Calculated properties

crystal & symmetry & method & result \\
\hline
tetragonal Bi$_2$Cu$_2$ZrO$_4$S$_2$ & I4/mmm & r²SCAN & distance to the next valence band 0.44 eV \\
orthorhombic La$_3$Ni$_2$Rh$_2$Si$_4$ & Immm & r²SCAN & states at the Fermi level per eV per atom of its element (La 5d) 0.61; states at the Fermi level per eV per atom of its element (La 4f) 0.088; states at the Fermi level per eV per atom of its element (Ni 3d) 0.64; states at the Fermi level per eV per atom of its element (Rh 4d) 0.52; states at the Fermi level per eV per atom of its element (Si 3p) 0.53 \\